## intermetallic LaScGa2 in P4/mmm, +1% [001] uniaxial strain
HSE06 results
computed energy band gap: 0.00 eV

## HgCd3O4 in Pmmm, +3% uniaxial strain along [010], other dimensions held
HSE06 results
computed energy band gap: 0.00 eV